Calculated properties

* reaction Ru(C6H6)* → Ru(cyclo[CCHCHCHCHCH])* + H* on Ru(0001): harmonic transition-state theory on rev-vdW-DF2 (remark: this method missed its lab check on barriers) decadic logarithm of the forward rate coefficient in s⁻¹ at 200 °C 1.9, decadic logarithm of the forward rate coefficient in s⁻¹ at 300 °C 3.8, decadic logarithm of the forward rate coefficient in s⁻¹ at 400 °C 5.1, base-10 logarithm of the per-site reverse rate constant in s⁻¹ at 300 °C and unit coverages 1.7
* CH2NH* decomposition to CHNH* + H* over Mo/N-terminated β-Mo2N(001): harmonic transition-state theory on rev-vdW-DF2 (remark: this method missed its lab check on barriers) decadic logarithm of the forward rate coefficient in s⁻¹ at 200 °C 9.7, decadic logarithm of the forward rate coefficient in s⁻¹ at 300 °C 10.3, decadic logarithm of the forward rate coefficient in s⁻¹ at 400 °C 10.8, base-10 logarithm of the per-site reverse rate constant in s⁻¹ at 300 °C and unit coverages 8.5, common logarithm of the reaction probability per molecule striking the surface from the gas at 300 °C 0.0
* the reaction Ir(cyclo[CH2CHCHCHCHCH])(EtCp)* → Ir(EtCp)* + cyclo[CH2CHCHCHCHCH]* on Ir(111): harmonic transition-state theory on rev-vdW-DF2 (remark: this method missed its lab check on barriers) decadic logarithm of the forward rate coefficient in s⁻¹ at 200 °C 6.9, decadic logarithm of the forward rate coefficient in s⁻¹ at 300 °C 7.9, decadic logarithm of the forward rate coefficient in s⁻¹ at 400 °C 8.7, base-10 logarithm of the per-site reverse rate constant in s⁻¹ at 300 °C and unit coverages -1.1
* the reaction BHCl2* → BCl2* + H* on Ni(111): harmonic transition-state theory on rev-vdW-DF2 (remark: this method missed its lab check on barriers) decadic logarithm of the forward rate coefficient in s⁻¹ at 200 °C 12.0, decadic logarithm of the forward rate coefficient in s⁻¹ at 300 °C 12.4, decadic logarithm of the forward rate coefficient in s⁻¹ at 400 °C 12.6, base-10 logarithm of the per-site reverse rate constant in s⁻¹ at 300 °C and unit coverages 10.1, common logarithm of the reaction probability per molecule striking the surface from the gas at 300 °C 0.0
* elementary step SiHI* + * → SiI* + H* on Cu(111): harmonic transition-state theory on RPBE//rev-vdW-DF2 decadic logarithm of the forward rate coefficient in s⁻¹ at 200 °C 11.0, decadic logarithm of the forward rate coefficient in s⁻¹ at 300 °C 11.3, decadic logarithm of the forward rate coefficient in s⁻¹ at 400 °C 11.5, base-10 logarithm of the per-site reverse rate constant in s⁻¹ at 300 °C and unit coverages 10.6
* HCl(a) → Cl(a) + H(a) dissociation step on the Co/Si-terminated CoSi(100) facet: harmonic transition-state theory on optB88-vdW//rev-vdW-DF2 (remark: the same calculation in rev-vdW-DF2 missed its lab check on barriers) decadic logarithm of the forward rate coefficient in s⁻¹ at 200 °C 12.3, decadic logarithm of the forward rate coefficient in s⁻¹ at 300 °C 12.4, decadic logarithm of the forward rate coefficient in s⁻¹ at 400 °C 12.4, base-10 logarithm of the per-site reverse rate constant in s⁻¹ at 300 °C and unit coverages 5.0, common logarithm of the reaction probability per molecule striking the surface from the gas at 300 °C 0.0
* the reaction RhCl(CO)2* → Rh(CO)2* + Cl* on Rh(111) precovered with 6.0 H per nm², 1.01 nm² cell: harmonic transition-state theory on r²SCAN+rVV10//rev-vdW-DF2 (remark: the same calculation in rev-vdW-DF2 missed its lab check on clean surfaces' barriers; the slab's lower magnetic state isn't used; may be too fast, as any rise to the separated fragments isn't counted) decadic logarithm of the forward rate coefficient in s⁻¹ at 200 °C 12.5, decadic logarithm of the forward rate coefficient in s⁻¹ at 300 °C 12.4, decadic logarithm of the forward rate coefficient in s⁻¹ at 400 °C 12.4, decadic logarithm of the reactive sticking coefficient at 300 °C in the absence of blocking by the layer 0.0
* CO2* → CO* + O* on Mo(110) precovered with 7.1 × 10¹⁴ CO cm⁻², A = 1.12 nm²: harmonic transition-state theory on RPBE//rev-vdW-DF2 (remark: no saddle, as the path falls straight to the products) decadic logarithm of the forward rate coefficient in s⁻¹ at 200 °C 13.0, decadic logarithm of the forward rate coefficient in s⁻¹ at 300 °C 13.1, decadic logarithm of the forward rate coefficient in s⁻¹ at 400 °C 13.1, base-10 logarithm of the per-site reverse rate constant in s⁻¹ at 300 °C and unit coverages -0.8
* dissociation of adsorbed SiBr3Cl into SiBr2Cl* and Br* on Si-terminated C54 TiSi2(111): harmonic transition-state theory on RPBE//rev-vdW-DF2 (remark: the reactant is unbound in this method, so this means little) decadic logarithm of the forward rate coefficient in s⁻¹ at 200 °C 6.1, decadic logarithm of the forward rate coefficient in s⁻¹ at 300 °C 7.3, decadic logarithm of the forward rate coefficient in s⁻¹ at 400 °C 8.1
* the reaction Ti(NH2)* → Ti(NH)* + H* on N/Ti-terminated TiN(100): harmonic transition-state theory on rev-vdW-DF2 (remark: this method missed its lab check on barriers; the barrier may be too low, as DFT didn't follow the whole path) decadic logarithm of the forward rate coefficient in s⁻¹ at 200 °C 5.5, decadic logarithm of the forward rate coefficient in s⁻¹ at 300 °C 6.8, decadic logarithm of the forward rate coefficient in s⁻¹ at 400 °C 7.7, base-10 logarithm of the per-site reverse rate constant in s⁻¹ at 300 °C and unit coverages 9.3
* the reaction TaCp(CO)* → Ta(CO)* + (Cp)* on Al-terminated Al3Ta(110): harmonic transition-state theory on rev-vdW-DF2 (remark: this method missed its lab check on barriers; only an estimate, as no saddle converged) decadic logarithm of the forward rate coefficient in s⁻¹ at 200 °C -14.4, decadic logarithm of the forward rate coefficient in s⁻¹ at 300 °C -9.5, decadic logarithm of the forward rate coefficient in s⁻¹ at 400 °C -6.1, base-10 logarithm of the per-site reverse rate constant in s⁻¹ at 300 °C and unit coverages 6.9
* elementary step CH2CH* → C2H2* + H* on the N-terminated (10-11) surface of ε-phase TaN: harmonic transition-state theory on optB88-vdW//rev-vdW-DF2 (remark: the same calculation in rev-vdW-DF2 missed its lab check on barriers; the barrier may be too low, as DFT didn't follow the whole path) decadic logarithm of the forward rate coefficient in s⁻¹ at 200 °C 10.5, decadic logarithm of the forward rate coefficient in s⁻¹ at 300 °C 11.0, decadic logarithm of the forward rate coefficient in s⁻¹ at 400 °C 11.4, base-10 logarithm of the per-site reverse rate constant in s⁻¹ at 300 °C and unit coverages 2.3
* reaction Ni(iPr-amd)* → Ni* + iPr-amd* on Si-terminated NiSi2(111), iPr-amd: N,N'-diisopropylacetamidinate: harmonic transition-state theory on r²SCAN+rVV10//rev-vdW-DF2 (remark: the same calculation in rev-vdW-DF2 missed its lab check on barriers; the surface itself rearranges; the barrier may be too low, as DFT didn't follow the whole path) decadic logarithm of the forward rate coefficient in s⁻¹ at 200 °C -4.5, decadic logarithm of the forward rate coefficient in s⁻¹ at 300 °C -1.4, decadic logarithm of the forward rate coefficient in s⁻¹ at 400 °C 0.8, base-10 logarithm of the per-site reverse rate constant in s⁻¹ at 300 °C and unit coverages 3.5
* conversion of adsorbed WBr5 and adsorbed SiH3 into adsorbed WBr4 and adsorbed SiH3Br on Si-terminated tetragonal WSi2(112): harmonic transition-state theory on RPBE//rev-vdW-DF2 (remark: further bonds break past the saddle) log10 of the forward reaction rate per site in s⁻¹ at unit coverages and 200 °C 6.1, log10 of the forward reaction rate per site in s⁻¹ at unit coverages and 300 °C 7.5, log10 of the forward reaction rate per site in s⁻¹ at unit coverages and 400 °C 8.5
* surface step AlCl* + H* → Al* + HCl* on an Al3Sc(111) surface terminated by both Al and Sc: harmonic transition-state theory on r²SCAN+rVV10//rev-vdW-DF2 (remark: the same calculation in rev-vdW-DF2 missed its lab check on barriers; only an estimate, as no saddle converged) log10 of the forward reaction rate per site in s⁻¹ at unit coverages and 200 °C -6.3, log10 of the forward reaction rate per site in s⁻¹ at unit coverages and 300 °C -2.7, log10 of the forward reaction rate per site in s⁻¹ at unit coverages and 400 °C -0.2, base-10 logarithm of the per-site reverse rate constant in s⁻¹ at 300 °C and unit coverages 12.7
* reaction Ti(Cp)* + H* → Ti* + CpH* on Al-terminated Al3Ti(110): harmonic transition-state theory on rev-vdW-DF2 (remark: this method missed its lab check on barriers; the saddle is only one stage's, and another may be higher; DFT didn't follow the whole path) log10 of the forward reaction rate per site in s⁻¹ at unit coverages and 200 °C -18.7, log10 of the forward reaction rate per site in s⁻¹ at unit coverages and 300 °C -13.3, log10 of the forward reaction rate per site in s⁻¹ at unit coverages and 400 °C -9.5, base-10 logarithm of the per-site reverse rate constant in s⁻¹ at 300 °C and unit coverages 6.5
* CH3CH2CH2* → CH3CH2CH* + H* on the Si-terminated tetragonal MoSi2(112) surface: harmonic transition-state theory on optB88-vdW//rev-vdW-DF2 (remark: the same calculation in rev-vdW-DF2 missed its lab check on barriers; the barrier may be too low, as DFT didn't follow the whole path) decadic logarithm of the forward rate coefficient in s⁻¹ at 200 °C -1.9, decadic logarithm of the forward rate coefficient in s⁻¹ at 300 °C 0.7, decadic logarithm of the forward rate coefficient in s⁻¹ at 400 °C 2.5, base-10 logarithm of the per-site reverse rate constant in s⁻¹ at 300 °C and unit coverages 3.6
* the reaction SiCH2CHCH2* → CH2CHCH2* + Si* on Si-terminated MnP-type RhSi(011) (axes b < a < c): harmonic transition-state theory on optB88-vdW//rev-vdW-DF2 (remark: the same calculation in rev-vdW-DF2 missed its lab check on barriers; no saddle was found on the path) decadic logarithm of the forward rate coefficient in s⁻¹ at 200 °C 11.2, decadic logarithm of the forward rate coefficient in s⁻¹ at 300 °C 11.7, decadic logarithm of the forward rate coefficient in s⁻¹ at 400 °C 12.1, base-10 logarithm of the per-site reverse rate constant in s⁻¹ at 300 °C and unit coverages 11.2
* reaction RhCl(CO)2* + AlH2* → Rh(CO)2* + AlH2Cl* on the Al/Rh-terminated RhAl(110) surface: harmonic transition-state theory on optB88-vdW//rev-vdW-DF2 (remark: the same calculation in rev-vdW-DF2 missed its lab check on barriers; the saddle is only one stage's, and another may be higher; DFT didn't follow the whole path; the saddle is mainly another motion than the bond's breaking) log10 of the forward reaction rate per site in s⁻¹ at unit coverages and 200 °C 10.2, log10 of the forward reaction rate per site in s⁻¹ at unit coverages and 300 °C 10.7, log10 of the forward reaction rate per site in s⁻¹ at unit coverages and 400 °C 11.1, base-10 logarithm of the per-site reverse rate constant in s⁻¹ at 300 °C and unit coverages -1.4
* the reaction Ti(N(CH3)2)2Cl* + AlH(CH3)2Cl* → TiH(N(CH3)2)2Cl* + Al(CH3)2Cl* on Al-terminated γ-TiAl(110): harmonic transition-state theory on rev-vdW-DF2 (remark: this method missed its lab check on barriers; a bond is so stretched that an adsorbate may be little more than its pieces; the barrier may be far too high, as the path may not begin at the reactant's lowest pose) log10 of the forward reaction rate per site in s⁻¹ at unit coverages and 200 °C 3.1, log10 of the forward reaction rate per site in s⁻¹ at unit coverages and 300 °C 4.7, log10 of the forward reaction rate per site in s⁻¹ at unit coverages and 400 °C 5.8
* the reaction AlH(EtCp)* → Al(EtCp)* + H* on Al-terminated RuAl(100): harmonic transition-state theory on optB88-vdW//rev-vdW-DF2 (remark: the same calculation in rev-vdW-DF2 missed its lab check on barriers) decadic logarithm of the forward rate coefficient in s⁻¹ at 200 °C 7.1, decadic logarithm of the forward rate coefficient in s⁻¹ at 300 °C 8.2, decadic logarithm of the forward rate coefficient in s⁻¹ at 400 °C 9.1, base-10 logarithm of the per-site reverse rate constant in s⁻¹ at 300 °C and unit coverages 13.1
* the reaction cyclo[CH(SiI)CHCHCHCH]* → (Cp)* + SiI* on Ni/Si-terminated NiSi(111): harmonic transition-state theory on r²SCAN+rVV10//rev-vdW-DF2 (remark: the same calculation in rev-vdW-DF2 missed its lab check on barriers; the barrier may be too low, as DFT didn't follow the whole path) decadic logarithm of the forward rate coefficient in s⁻¹ at 200 °C 7.1, decadic logarithm of the forward rate coefficient in s⁻¹ at 300 °C 8.3, decadic logarithm of the forward rate coefficient in s⁻¹ at 400 °C 9.2, base-10 logarithm of the per-site reverse rate constant in s⁻¹ at 300 °C and unit coverages -1.3
* reaction SiF3I* → SiF2I* + F* on Ru/Si-terminated CsCl-type RuSi(110): harmonic transition-state theory on rev-vdW-DF2 (remark: this method missed its lab check on barriers; only an estimate, as no saddle converged) decadic logarithm of the forward rate coefficient in s⁻¹ at 200 °C 1.6, decadic logarithm of the forward rate coefficient in s⁻¹ at 300 °C 3.4, decadic logarithm of the forward rate coefficient in s⁻¹ at 400 °C 4.7, base-10 logarithm of the per-site reverse rate constant in s⁻¹ at 300 °C and unit coverages -3.3, common logarithm of the reaction probability per molecule striking the surface from the gas at 300 °C -8.6
* elementary step CH3N(CH3)CHCN(CH3)CH3* + * → CH3N(CH2)CHCN(CH3)CH3* + H* on Co(0001): harmonic transition-state theory on optB88-vdW//rev-vdW-DF2 (remark: the same calculation in rev-vdW-DF2 missed its lab check on barriers) decadic logarithm of the forward rate coefficient in s⁻¹ at 200 °C 4.1, decadic logarithm of the forward rate coefficient in s⁻¹ at 300 °C 5.7, decadic logarithm of the forward rate coefficient in s⁻¹ at 400 °C 6.8, base-10 logarithm of the per-site reverse rate constant in s⁻¹ at 300 °C and unit coverages 4.2
* reaction Al(C2H5)3* → Al(C2H5)2* + C2H5* on Al-terminated θ-CuAl2(001) precovered with 15.7 Al per nm², A = 1.46 nm²: harmonic transition-state theory on rev-vdW-DF2 (remark: this method missed its lab check on clean surfaces' barriers; the surface itself rearranges; no saddle, as the path falls straight to the products; may be too fast, as any rise to the separated fragments isn't counted) decadic logarithm of the forward rate coefficient in s⁻¹ at 200 °C 12.2, decadic logarithm of the forward rate coefficient in s⁻¹ at 300 °C 12.3, decadic logarithm of the forward rate coefficient in s⁻¹ at 400 °C 12.3, common logarithm of the reaction probability per molecule striking the surface from the gas at 300 °C 0.0